Simulation summary

- amorphous In-Ga-Zn oxide (In:Ga:Zn = 2:1:3), In atom (neighbours O at 2.13, 2.16, 2.19, 2.25 and 2.27 Å; H at 1.92 Å; nearest metal Zn at 3.20 Å; 1.92 Å from the defect) at an O vacancy holding two H (charge +2; as one H on metal and a hydroxyl; the missing O was bonded to 3 In and 1 Zn; nearest metals In at 2.1 Å, In at 2.1 Å, Zn at 2.5 Å, In at 2.6 Å and Zn at 3.2 Å): r²SCAN ΔSCF (remark: not checked against measurements; a learned potential made the glass; without the cell's charged background, about 0.2 eV higher per unit of positive charge) In 3d chemical shift in binding energy, referenced to the average of all In sites in the defect-free film 0.33 eV
- gas-phase reaction Nb((CH3)3CN)(N(CH3)2)3 + CH3OH → Nb((CH3)3CNH)(N(CH3)2)3(CH3O): PW6B95-D3(BJ)//ωB97X-D3(BJ) (remark: not checked against measurements) ΔH of reaction at 298 K -72.3 kJ/mol
- tetragonal SrTiO3 in I4/mcm, Mo on Ti's site, net spin 0 μB at charge +2 and 1 μB at charge +1: HSE06 (remark: the carrier changes its orbital on the way; depends on the cell's size; may include a distortion of the host itself; such barriers missed their lab check, and real ones can be far lower) Marcus electron-capture barrier, q = +2 0.00 eV, ΔEb for hole capture, q = +1 (classical, from potential energy curves along the configuration coordinate) 0.66 eV, Eb (Marcus), hole capture, q = +1 0.64 eV
- amorphous In-Ga oxide (In:Ga = 1:1), In atom (neighbours O at 2.08, 2.08, 2.13, 2.19 and 2.23 Å; nearest metal Ga at 3.00 Å; 2.73 Å from the defect) at interstitial H (charge +1; as a hydroxyl; nearest metals Ga at 2.3 Å, Ga at 2.5 Å, In at 2.7 Å, In at 2.8 Å and Ga at 3.3 Å): r2SCAN (remark: such values missed their lab check, which had only other elements; a learned potential made the glass; includes a lasting rearrangement of the glass) quadrupole coupling constant C_Q of ¹¹⁵In -218 MHz, electric field gradient asymmetry parameter 0.75
- polar orthorhombic (Pca21) ZrO2 with Lu on 6.25% of the cation sites and compensating vacancies on 1.56% of the O sites, (111) film at -2% biaxial strain, one quasi-random Zr30Lu2O63 cell, lowest unconstrained path found for polarization reversal in 32 formula units: r²SCAN+rVV10 volume per cation at the transition state 33.61 Å³, calculated band gap (at the transition state) 4.10 eV
- W2C in P-31m, Ir-on-W substitution, rich limits set by the pure elements or spontaneous vacancies, ignoring other compounds: PBEsol on r²SCAN geometries (remark: not checked against measurements) Ir impurity formation energy in the W-rich limit, referenced to bulk Ir 1.22 eV, Ir impurity formation energy in the C-rich limit, referenced to bulk Ir 1.12 eV
- initially bare NbN(100), after replacing 5.2 N per nm² by 3 Cl each, reaction N(surface) + 3 HCl(g) → 3 Cl(surface) + NH3(g), 0.78 nm² cell: rev-vdW-DF2//r²SCAN+rVV10 (remark: not checked against measurements; a rebuilt layer, which a real surface needn't reach; the slab may be too thin) mean reaction energy between zero coverage and this coverage -2.10 eV, mean energy of reaction for raising the coverage from 2.6 per nm² to this value -1.01 eV
- reaction Co(iPr-amd)2* → Co(CH3CH(CH3)NC(CH3)NC(CH3)CH3)(iPr-amd)* + H* on Co/Si-terminated CoSi(100) precovered with 5.1 Cl per nm², 1.56 nm² cell, iPr-amd: N,N'-diisopropylacetamidinate: RPBE//rev-vdW-DF2 (remark: may be bound too weakly, as this method favours another spin; it binds differently on the clean surface) ΔETS relative to the clean surface (gas-phase reference for both) 1.73 eV